Computed values

GFN1-xTB (tight binding) gives Ag2IBr (space group P4/nmm) a mean atomic volume of 27 Å^3/atom.

PW91 predicts that CsMn2P2 (space group I4/mmm) has a net spin moment of 0.7 μB per atom.

EAM (force field) predicts that Ti₂AgCu₃ (space group P3m1, No. 156) has a VRH shear modulus G of 32.57 GPa, a modulus of elasticity (Hill average) of 88.63 GPa, a C11 of 144.4 GPa, a C12 of 97.58 GPa, a C13 of 70.08 GPa and a C33 of 190.5 GPa.

GGA-PBE gives Pt₂Ni₂SiGe₃ (space group Pm, No. 6) a mean atomic volume of 15 Å^3/atom.